According to TPSS, NbSiSb in P4/nmm has a density of states N(E) averaged over approximately EF ± 0.4 eV of 0.222 states/eV per atom.

At the HSE06 level, HfTi2Ir2PdZnIn2 in Amm2, no. 38 shows a calculated bandgap of 0.00 eV.

According to HSE06, a (100)-oriented surface of RbLi2F3 in I4/mmm, no. 139 (5.8 Å thick) has a mean distance to the closest neighbouring atom of 2.026 Å, a distance between the top and bottom atomic planes of the slab of 4.011 Å and a shortest nearest-neighbor distance of 1.797 Å.

According to r2SCAN, a Ca-on-Mg substitution (Ca_{Mg}) (site 2 of 2) in Mg2ScWO6 in R3, no. 146 (1 of 8 replaced) has a density of states N(E) averaged over approximately EF ± 0.4 eV of 0.546 states/eV per atom.

At the PBEsol level, CaTi2In3Ga in Fmm2 shows a V/N of 20.4 Å^3/atom.

According to PBEsol, the (010) surface of Ag2HgSiSe3Te in Cm (4.2 Å film) has an ionisation energy of 5.34 eV.

According to r2SCAN+D3(BJ)-ATM, an In-on-Sn substitution (In_{Sn}) (next to 4 S and 2 Te) in Sn3PtS6Te2 in Cm, no. 8 (1 of 12 replaced) (remark: doubtful: it includes the strain energy of another functional's geometry) has a substitutional energy of -0.10 eV.

According to r2SCAN, a Ge-on-Sn substitution (Ge_{Sn}) in Ba2Ir2SnSi in P4mm, no. 99 (1 of 4 replaced) has a density of states N(E) averaged over approximately EF ± 0.4 eV of 0.557 states/eV per atom.

At the HSE03 level, CdI2 in P-3m1 shows an effective mass of electrons of 0.60 m₀.

At the PBEsol level, Ag7Al in I4/mmm, no. 139 shows a bulk elastic modulus of 119 GPa.

At the rev-vdW-DF2 level, ZrSnSe4 in P2/m, no. 10 shows a V/N of 25.9 Å^3/atom.

At the PET-OMat-S (machine-learned potential) level, a (010)-oriented surface of Mn6Ga5Al in Cmmm, no. 65 (11.4 Å thick) shows a surface energy of 1.33 J/m2.

At the PET-MAD-S 1.6 (machine-learned potential) level, the (010) surface of Ti4In in Immm (3.9 Å film) shows a surface energy of 1.80 J/m2.

At the r2SCAN+D3(BJ) level, a Zr-on-Sc substitution (Zr_{Sc}) in ScNb2Al in P4/mmm, no. 123 (1 of 8 replaced) shows a density of states N(E) averaged over approximately EF ± 0.4 eV of 0.803 states/eV per atom.

At the GW (G0W0 from r2SCAN) level, Al3BAs3P in Cm, no. 8 shows a calculated bandgap of 1.79 eV.

According to HSE06, a (11-20)-oriented surface of BaAuSn in P-6m2, no. 187 (9.8 Å thick) has a calculated bandgap of 0.00 eV.

According to LDA, a (101)-oriented surface of Ta4NbW in P4/mmm, no. 123 (9.3 Å thick) has a calculated bandgap of 0.00 eV.

At the HSE06 level, a (110)-oriented surface of LiHTe in Pmc2_1, no. 26 (7.4 Å thick) shows an ionisation energy of 5.69 eV.

According to mBJ, Ba2SnSiS6 in C2, no. 5 has an effective mass of electrons of 0.83 m₀.

According to TASK, a (010)-oriented surface of Mg2GeO4 in Pbam, no. 55 (4.5 Å thick) has an ionisation energy of 5.73 eV.

At the HSE06 level, neutral interstitial Si (Si_{i}) in Zn2Si3O8 in C2/m, no. 12 (calculated in a cell of 39 atoms) shows a greatest distance moved by any host atom of 1.741 Å.

According to PET-MAD-S 1.6 (machine-learned potential), a (100)-oriented surface of LaRhGa in P4/nmm, no. 129 (10.7 Å thick) has a surface energy of 1.05 J/m2.

According to HSE12s, CeRu2P2 in I4/mmm has a density of states N(E) averaged over approximately EF ± 0.4 eV of 0.394 states/eV per atom.

According to r2SCAN, B1 InP has a calculated bandgap of 0.00 eV. In the lab, InP (zincblende, F-43m) shows a band gap of 1.42 eV (direct).

According to r2SCAN, a (110)-oriented surface of Ge2SbTe4 in C2/m, no. 12 (3.9 Å thick) has a density of states N(E) averaged over approximately EF ± 0.2 eV of 0.478 states/eV per atom.

At the PBEsol level, KTiPSe5 in C2/m shows a V/N of 27.2 Å^3/atom.

According to optB88-vdW, a Pd-on-Ag substitution (Pd_{Ag}) in ScAgGa in P-6m2, no. 187 (Pd doping level: 16.7%) has a density of states N(E) averaged over approximately EF ± 0.4 eV of 0.647 states/eV per atom.

According to HSE06, a Si-on-Ge substitution (Si_{Ge}) in ZrRh3Ge2 in P6_3/mmc, no. 194 (1 of 12 replaced) has a density of states N(E) averaged over approximately EF ± 0.4 eV of 0.232 states/eV per atom.

According to HSE06, the (110) surface of CrRh2Te4 in C2/m (11.3 Å film) has a calculated bandgap of 0.00 eV.

At the AM05 level, a (11-20)-oriented surface of Ba5Sr2Au2 in P-3m1, no. 164 (6.7 Å thick) shows a calculated bandgap of 0.00 eV.

At the r2SCAN-L level, a Bi-on-Te substitution (Bi_{Te}) (site 1 of 4) in TiMoTe4 in P-3m1, no. 164 (1 of 24 replaced) (remark: doubtful: it includes the strain energy of another functional's geometry) shows a substitutional energy of 1.56 eV.

At the TM level, Sc4AsSb2Bi in P2/m shows a density of states N(E) averaged over approximately EF ± 0.4 eV of 0.208 states/eV per atom.